Computed values

Task: estimate the optB88-vdW result for the (010) facet of scandium gold selenide (Sc4AuSe3) (space group P2/c) (film 7.7 angstroms in thickness).
Answer: calculated energy gap 0.00 eV

Q: What does r2SCAN give for a Se-for-P substitution in Cu2PS4 (space group I-42m) (1 of 8 replaced)?
A: The mean density of states in a window of roughly ±0.4 eV centred on EF is 0.682 states/eV per atom.

Task: estimate the r2SCAN result for the (100) facet of magnesium zinc oxide (MgZnO2) (space group Pmmn) (film 9.0 angstroms in thickness) (remark: doubtful: it includes the strain energy of another functional's geometry).
Answer: E_surf 2.08 J/m2

Q: What does PBEsol give for V2MnRu3 intermetallic (space group P4/mmm) (remark: not the ground state)?
A: The magnetization M is 0.71 μB per atom.

Task: estimate the PBEsol result for a Be-for-Fe substitution in L12 Fe3Ge (1 of 24 replaced) (remark: doubtful).
Answer: net magnetic moment of the simulation cell (spin only) 46.03 μ_B

Task: estimate the PBEsol result for ScPdGa intermetallic (space group Pnma).
Answer: average volume per atom 16.8 Å3/atom

Q: What does r²SCAN+rVV10 give for the (100) surface of MoRu2Ni (space group Imm2) (5.4 Å film)?
A: The mean density of states in a window of roughly ±0.2 eV centred on EF is 1.349 states/eV per atom.

Task: estimate the PBEsol result for the (100) facet of hafnium ruthenium silicide (HfRu2Si2) (space group I4/mmm) (film 6.1 angstroms in thickness).
Answer: E_surf 2.58 J/m2